DFT results

an O vacancy with added NH near the interface of SiO2 on the polar faces of 4H-SiC (in a-SiO₂ 0.7 Å from interface 2, the C-face 4H-SiC(0001̄)/a-SiO₂ interface) was studied in r²SCAN (remark: one site in one model; the same calculation in HSE06 missed its lab check), where its (+1/0) charge transition level above the VBM of 4H-SiC equals 0.06 eV.